DFT (PBE) gives the rhombohedral Cu4 La1 Sr2 (0001) surface in No. 166 a WF of 2.66 eV.